DFT (r2SCAN) gives Mg<sub>6</sub>NbO<sub>8</sub> (Cmmm) a shear elastic modulus of 89 GPa and an elastic modulus of 226 GPa. r2SCAN, intrinsic part, bands filled at 300 K predicts that C<sub>7</sub>NTa<sub>12</sub> (P1) has a spin Hall conductivity σ<sub>SH</sub> from the r2SCAN meta-GGA of -740 ħ/e S/cm and a SHC for spin along the spin-current direction (r2SCAN) of 482 ħ/e S/cm. DFT (r2SCAN) gives the (0001) BaBi<sub>2</sub>Mg<sub>4</sub>Sn surface (R-3m) a surface formation energy of 0.53 J/m². DFT (r2SCAN) predicts that Co<sub>2</sub>MnSb<sub>2</sub>V (P-4m2) has a V/N of 16.3 Å3/atom. DFT (r2SCAN) predicts that CCaCdPd<sub>6</sub> (F-43m) has a V/N of 15.3 Å3/atom. hybrid DFT (HSE06) predicts that ordered Ge<sub>0.75</sub>Si<sub>0.25</sub> (P-4m2) has an enthalpy of formation of 0.01 eV atom⁻¹. DD-r2SCANH with spin-orbit coupling predicts that Cs<sub>4</sub>I<sub>2</sub>Te (I4/mmm) has a calculated band gap of 3.56 eV. DFT (r2SCAN) predicts that CsFe<sub>4</sub>Te<sub>4</sub> (Imm2) has a theoretical density of 5.01 g/cm3, a decomposition energy ΔE<sub>d</sub> (compound minus competing phases) of 25 meV/atom and an E<sub>coh</sub> per atom of 3.52 eV atom⁻¹.